Simulation summary

When a shorted capacitor of polar (Pca21) Hf0.5Zr0.5O2 (001) between O-ended RuO2(100) electrodes (8 cation planes thick, ordered alloy, rutile RuO2 strained to fit the film, abrupt single-domain model, polarization counted from cubic fluorite, with 1/2 O removed and 1/2 N added for each outermost cation at its top interface, polarized away from the top interface) is calculated with LDA on r2SCAN+rVV10 geometries (remark: the same calculation in HSE06 missed its lab check; an electrode reconstructed; sensitive to spin), the electron barrier height for polarization directed away from the interface is 2.46 eV, the E_C − E_F at the interface that the polarisation points towards is 1.56 eV, the hole barrier Φ_h at the interface with negative bound polarization charge is 1.51 eV and the Φ_p (P pointing toward the interface) is 2.41 eV. When the reaction RhCp(CO)2* → RhCp(CO)* + CO* on Rh(211) precovered with 7.9 NH per nm² (1.78 nm² cell) is calculated with RPBE//rev-vdW-DF2 (remark: an adsorbate's ring lies on the surface, and has nearly left its metal; the barrier may be too high, as the path starts above the reactants' lowest state), the E_a from the adsorbed reactant is 0.73 eV. When the point defect Re_Ga in β-Ga2O3 (charge +2, spin 1, on the Ga site with 6 O at a mean 2.00 Å, about C1 symmetry, nucleus: O with 2 Ga at 1.87 to 2.01 Å and 1 Re at 1.98 Å, 1.98 Å from the atom with the most spin) is calculated with HSE, the p-projected spin magnetization within the atom's PAW sphere is 0.077 electrons. When AlN(10-10), with one NH2 on each top Al and one H on each top N, after replacing 4.3 NH2 per nm² by Br (0.93 nm² cell) is calculated with r2SCAN+rVV10 (remark: from a provisional projection), the ⟨ICOHP⟩ of intact Al–N back bonds, before modification, surface Al sites taking up 1 added Br is -5.41 eV and the ICOHP_avg,after of retained Al–N back bonds for surface Al coordinated by 1 added Br is -5.54 eV. We ran HSE on the Al_Si–F_i pair in 4H-SiC (in its lowest form at each charge) (remark: the pair may not be bound; its two charges lie on unlike sites or axes; not checked against measurements) and found that its (0/-2) charge transition level above the VBM is 1.65 eV, its ∂(ε(0/-2) − E_VBM)/∂P is 0 meV/GPa and its d[E_C − ε(0/-2)]/dP is 3 meV/GPa. We ran PBEsol (partly with r2SCAN force constants) + T-matrix and Boltzmann transport on the point defect Ti_Ga in cubic GaAs (charge -1, 2 unpaired electrons, no free-carrier scattering, 1e20 defects/cm³) (remark: the same calculation in r2SCAN missed its lab check on dopants that give free carriers; the defect's scattering is probably a little low; leaves out scattering by the defect's spin or reorientation; from a small supercell, whose images affect the defect strongly; the force constants are rough; sensitive to a small gap between the defect's levels) and found that its relative lowering of the 300 K lattice thermal conductivity is 38 % and its extra thermal resistivity at room temperature is 17 m K/kW. When the reaction Ti(N(CH3)2)4* → Ti(N(CH3)2)3* + N(CH3)2* on Si-terminated C54-TiSi2(111) precovered with 7.7 CH3 per nm² (1.82 nm² cell) is calculated with RPBE//rev-vdW-DF2 (remark: the barrier may be too high, as the path starts above the reactants' lowest state; the surface itself rearranges; the layer rearranges into a higher form than its reference, and a lower one may exist; the clean surface was searched harder than the layer; it binds differently on the clean surface), the TS energy shift, covered minus clean surface, gas-referenced is 3.50 eV. When the aqueous conversion of [Ce(HO2)(O2)(H2O)5]⁺ (roughly capped square antiprismatic, singlet, ligand bound by 3 O and 1 OH, protonated at coordinated O) to [Ce(HO2)(O2)(H2O)3]⁺ (capped trigonal prismatic, singlet, ligand bound by 3 O and 1 OH, protonated at coordinated O) (balanced by liquid water; ligand, in any protonation state: peroxide) is calculated with ωB97M-V/SMD//B3LYP-D4 with no outer waters (remark: not checked against measurements), the ΔG° at 25 °C is 6.2 kJ mol⁻¹. We ran r2SCAN+rVV10 on the band of the Si-N stretch of NH2 bonded to Si (the lower in wavenumber of 2 such; one mode per cell) at the reacting site after the step N-HfCl(NH2)2* + NH3 → N-Hf(NH2)3* + HCl (earlier: HfCl4 binds at N-H and loses Cl as HCl, then NH3 replaces the grafted group's Cl with NH2, releasing HCl (twice)) on β-Si3N4(0001) with 6.0 NH2 and 6.0 NH per nm² (1.5 nm² cell) (remark: such values missed their lab check in r2SCAN+rVV10; the product may have lower forms; less sure, as it couples to atoms that were held) and found that its harmonic normal-mode frequency is 807 cm^-1 and its harmonic wavenumber after deuteration (H → D) is 774 cm^-1. When cleavage through a sheet of Os on Ru sites in the (0001) plane of Ru [P63/mmc] (3.95 Os per nm² or 1 per 4 primitive cells of the plane, neutral cell, cut between atomic planes 2.13 Å apart) is calculated with r²SCAN, the normal traction T_n at rigid opening δ = 0.25 Å is 34.0 GPa, the normal traction T_n at rigid opening δ = 0.45 Å is 40.2 GPa, the normal traction T_n at rigid opening δ = 0.51 Å is 40.5 GPa, the normal traction T_n at rigid opening δ = 0.65 Å is 39.5 GPa, the normal traction T_n at rigid opening δ = 0.9 Å is 34.8 GPa and the normal traction T_n at rigid opening δ = 1.4 Å is 21.9 GPa. When interstitial F in amorphous In-Ga-Zn-O with an In:Ga:Zn atomic ratio of 1:1:2 (charge -1, as a fluoride ion, with F bonded to Zn at 2.18 Å, Zn at 2.19 Å, In at 2.35 Å, Zn at 2.37 Å) is calculated with r²SCAN (remark: a learned potential made the glass), the highest harmonic vibrational frequency of the defect atoms (host fixed) is 297 cm^-1 and the Bader charge on that F atom is -0.81 e. We ran rev-vdW-DF2 on r2SCAN+rVV10 geometries on one Cs atom on free-standing pristine monolayer GaSe (remark: not checked against measurements; may not be converged) and found that its energy barrier for passing through the monolayer from the landing site is 4.49 eV. We ran r2SCAN+rVV10 on one He atom in amorphous GeSe2 (at one cell's bottleneck, centred 2.46 Å from the nearest atom of the undisturbed glass, closest contact He to Se 2.82 Å, at the transition state) (remark: a learned potential made the glass) and found that its highest harmonic vibrational wavenumber of the guest in the rigid glass is 350 cm^-1 and its ω_harm of the guest (2nd highest mode, fixed host) is 190 cm^-1. We ran r²SCAN on a Zn atom (bonded to 5 O; to 4 O without the defect; 3.84 Å from the defect) at an O vacancy holding one H (charge +1; as H on metal; the missing O was bonded to 3 Ga; nearest metals Ga at 1.8 Å, Ga at 1.9 Å, Ga at 2.8 Å, Ga at 3.5 Å and Ga at 3.7 Å) in amorphous Ga-Zn-O with Ga:Zn = 2:1 (remark: such values missed their lab check; a learned potential made the glass; includes a lasting rearrangement of the glass) and found that its ⁶⁷Zn quadrupole coupling C_Q (eQV_zz/h) is -20.0 MHz and its η (EFG) is 0.47. We ran B2GP-PLYP-D3(BJ)//ωB97X-D3(BJ) on the gas-phase ion-pair formation e⁻ + GaCl2(NiPr2) → GaCl(NiPr2)⁺ + Cl⁻ + e⁻ (remark: not checked against measurements) and found that its thermodynamic threshold (T = 0 K) is 7.30 eV. We ran r2SCAN with a full core hole on an O atom (neighbours Zn at 1.98 Å (which has 6 O), Zn at 2.00 Å (4 O), In at 2.17 Å (5 O), In at 2.18 Å (6 O)) in amorphous InGaZnO4 (cooled at 270 K/ps) (defect-free, quenched sample 7, 1 eV broadening, energy scale calibrated to ZnO's measured peak) (remark: not checked against measurements; a learned potential made the glass) and found that its σ_peak (O K-edge absorption, 1st of 3 peaks) is 1.11 Mb, its O K-edge XAS intensity at the top of peak 2 of 3 (as a cross section) is 0.54 Mb and its absolute height of the 3rd of 3 oxygen K-edge absorption peaks is 0.37 Mb. We ran optB88-vdW//rev-vdW-DF2 on the reaction CH3CNCH2* → CH3CN* + CH2* on Ni/Si-terminated NiSi(010) (axes b < a < c) (remark: the same calculation in rev-vdW-DF2 missed its lab check) and found that its E_a from the adsorbed reactant is 1.06 eV. We ran rev-vdW-DF2//r2SCAN+rVV10 on N2O on clean GaN(10-10) (coverage 1.01 per nm², intact) (remark: not checked against measurements) and found that its adsorption energy, negative when adsorption is favourable is -0.99 eV. When an ordered monolayer of the thiol C18H38S (R-SH → RS* + ½ H2, R = octadecyl) on bare Nb(110) (5.21 molecules per nm², 2 per cell) is calculated with rev-vdW-DF2 (remark: not checked against measurements), the average reaction energy per adsorbate (uncoated surface and gas as reference, negative = favourable) is -4.02 eV, the grafting energy per unit area from the vapour onto the ungrafted surface (negative = favourable) is -20.9 eV/nm² and the work function of the surface without the monolayer is 4.68 eV. When Bi substituting for W in amorphous W64B20N16 (mean over sites) is calculated with r²SCAN (remark: a learned potential made the glass), the electrons lost by Bi according to Bader charge analysis is 0.28 e, the V_B(Bi) is 18.1 Å³, the magnetic moment of the bismuth atom, m(Bi) is 0 μ_B and the distance from Bi to its nearest neighbor is 2.40 Å. We ran r2SCAN+rVV10 on the etch step (*Si)SiF3 + *Ge-F → *Si-*Ge + SiF4(g), where the two that stay were already bonded before the step (SiF4 leaving, with a neighbour's F; once the site has reacted with 2 F2) on F/Si0.5Ge0.5(100)-(2×1) at a coverage of one F on each dimer atom (at the Si that starts bonded to F at 1.56, F at 1.58, F at 1.60 and Si at 2.33 Å, whose 2.33 Å bond breaks, 1.22 nm² cell) (remark: one random arrangement of the alloy; so low a frequency is only rough) and found that its lower limit of the transition-state imaginary vibrational frequency is 95 cm^-1. We ran PBEsol on r2SCAN+rVV10 geometries on perovskite-phase SrTiO3 with Ca occupying 1 of the Sr sites and Hf occupying 1 of the Ti sites in 8 formula units (one quasi-random cell, stress-free, space group P1, pseudocubic axes a ≤ b ≤ c) (remark: not checked against measurements) and found that its avg. Ti Born effective charge (BEC, aa component) is 6.70 e, its mean Ti BEC along b is 6.78 e, its avg. Ti Born effective charge (BEC, cc component) is 6.56 e, its avg. Hf Born effective charge (BEC, aa component) is 6.46 e, its mean Hf BEC along b is 6.51 e and its avg. Hf Born effective charge (BEC, cc component) is 6.40 e. We ran transition-state theory on r2SCAN+rVV10 on the reaction Zr-O + H2S → Zr-SH + H-O of one molecule with one Zr-O bond in non-crystalline ZrO2 (at one 2.23 Å bond picked for a low transition state, with the attacked Zr bonded to 6 O, and the leaving O to 4 Zr at angles of 96°, 100° and 121° to the bond) (remark: not checked against measurements; a learned potential made the glass; other bonds change too; may be several orders of magnitude too high; the search is unsure in glasses with a metal; includes the molecule's move from another atom, where it may react more easily; the attacked bond doesn't fully break; no tunnelling or back reaction) and found that its log10 of the first-order rate constant in s⁻¹ at 25 °C for a molecule adjacent to the bond is 11.3. When the band of the bend of SiH bonded to three Si (8 modes per cell) at the reacting site after the step Si-H* + MoOCl4 → Si-MoOCl3* + HCl on H-terminated Si(100)-(2×1) (one H per dimer atom) (1.2 nm² cell) is calculated with GGA-PBEsol (remark: not checked against measurements; the product may have lower forms), the integrated IR absorption intensity per cell, polarised along the surface normal is 0.2 km/mol.